First-principles data

RPBE gives the (210) surface plane of ZrPdP (Pnma) (remark: on (210), nearest to P) a RPBE energy of N2 fragments coadsorbed on neighboring sites of 0.81 eV.
RPBE gives the (001) surface plane of EuCo2GeSi (I4mm) a RPBE energy of N2 fragments coadsorbed on neighboring sites of -1.88 eV and a DFT-RPBE adsorption energy Ead of molecularly adsorbed N2 of -0.25 eV.